DFT results

Compound, Symmetry, Case, Theory, Remark, E_form [eV/atom], measured
Cd6Te5Se, P31m, -, DFT (r2SCAN), -, -0.59, -
Ti2PdTe3Se3, R3, -, revTPSS, doubtful: it includes the strain energy of another functional's geometry, -0.72, -
CdZn3W4O16, P2, -, mBEEF, doubtful: it includes the strain energy of another functional's geometry, -2.05, -
Ga2AlSb2As, Imm2, -, DFT (r2SCAN), -, -0.32, -
SrAg2Zn2, I4/mmm, -, WC, -, -0.19, -
V4GaSiC2, P-6m2, -, r²SCAN+SOC, -, -0.61, -
ZrVRu2, Fm-3m, -, hybrid DFT (HSE06), -, -0.47, -
In3GaP4, P-4m2, -, DFT (r2SCAN), -, -0.39, -
LaHf2Cu3In6, C2/m, -, DFT (r2SCAN), -, -0.16, -
BaLaScHfO6, R3, -, OFR2, -, -3.47, -
CsNaLiSb, R3m, -, DFT-PBEsol, -, -0.46, -
Mg2Ga3, R-3m, -, PET-OMat-S (machine-learned potential), -, -0.07, -
Co3Al2, R-3m, -, optB88-vdW, doubtful: it includes the strain energy of another functional's geometry, -0.29, -
MoIrPt, I4mm, -, DFT-PBEsol, -, -0.28, -
Ba2InAl3, Cm, -, hybrid DFT (HSE06), -, -0.37, -
ScInTeS5, P1, -, DFT-PBEsol, -, -0.66, -
BaGaH5, F-43m, -, DFT (r2SCAN), -, -0.32, -
In4Ga2Sb5As, P3m1, -, r²SCAN+rVV10, doubtful: it includes the strain energy of another functional's geometry, -0.20, -
MoSi2-type FeAl2, I4/mmm, -, DFT (LDA), -, -0.44, FeAl2 (P-1): formation enthalpy = -81.46 kJ/mol (298 K)
ScWO4, Cmmm, -, DFT-PBEsol, -, -2.71, -
LuScSe2O6F2, Pm, -, DFT (LDA), doubtful: it includes the strain energy of another functional's geometry, -2.61, -
tialite (Al2TiO5), -, -, DFT-PBEsol, -, -3.09, formation enthalpy = -629.9 kcal/mol (298 K)
Rb2I2BrCl, Cm, 1/1 SL, DFT-PBEsol, -, -1.38, -
Pd2Si, I4/mmm, -, PET-OMAD-S (machine-learned potential), -, -0.60, Pd2Si (P-62m): formation enthalpy = -240 kJ/mol (298 K)